At the r²SCAN level, Au2BaGeSe4 (space group I222, orthorhombic) shows a hole effective mass (harmonic mean over directions) of 0.502 m_e. At the HSE level, BeHgS2 (space group Cm, monoclinic) shows a calculated lowest direct bandgap of 2.123 eV. According to rev-vdW-DF2, Ag6Au2CuSn3 (space group C2/m, monoclinic) (remark: doubtful: it includes the strain energy of another functional's geometry) has an excess enthalpy over a mechanical mixture of P4/mmm AuAg2Sn and P4/mmm CuAg2Sn of 3.793 meV atom⁻¹. According to GGA-PBEsol, AlMo2N4Ti (space group P3m1, trigonal) has an electronic density of states near the Fermi level (within about 0.2 eV) of 0.403 states/eV per atom, a Voigt–Reuss–Hill shear modulus of 56.07 GPa, a VRH Young's modulus of 156.0 GPa, a single-crystal elastic constant C11 of 286.1 GPa, a single-crystal elastic constant C12 of 209.2 GPa and a single-crystal elastic constant C13 of 185.4 GPa. According to MACE-MPA-0 (machine-learned potential), CdSn (space group Pm-3m) has a volume of 26.1 Å³ per atom. According to PET-OMAD-S (machine-learned potential), BaCaCs2Se4Zn (space group Cm, monoclinic) has a heat of formation of -1.39 eV per atom. At the rev-vdW-DF2 level, HfS2SnTe2 (space group P3m1, trigonal) (uniaxially strained by +3% along [11-20]) shows a volume of 28.0 Å³ per atom. At the GGA-PBEsol level, Ge2HfO8Zr (space group I-4m2, tetragonal) (biaxially strained by +3% in the (100) plane, cell otherwise fixed) shows a lowest q = 0 optical phonon frequency ν_opt (minus sign if imaginary) of 127.0 1/cm, an ε_∞ (isotropic average) of 4.553 and an orientationally averaged refractive index in the long-wavelength limit of 2.134. At the PET-OMAD-S (machine-learned potential) level, Pt2Mo-type MoNi2 (space group Immm, orthorhombic) (ε_biax = -3% in the (001) plane) shows a strain energy of 32.17 meV atom⁻¹ and a ⟨σ_∥⟩ (tension positive) of -14.39 GPa. According to GGA-PBEsol, HfN3W2 (space group R32, rhombohedral) has a single-crystal elastic constant C33 of 771.0 GPa, a single-crystal elastic constant C44 of 170.7 GPa, a ν (Hill average) of 0.260, an aggregate compressional wave velocity V_P of 6.386 km/s, a polycrystalline transverse sound velocity of 3.638 km/s and a Debye temperature (elastic) of 550.1 K. According to PET-OMat-S (machine-learned potential), C3Hf2Mo (space group P3m1, trigonal) has a K_0 of 172 GPa. According to GGA-PBEsol, HfIrNbTa (space group F-43m, cubic) has an electron-phonon resistivity at 300 K of 18.9 micro-ohm cm.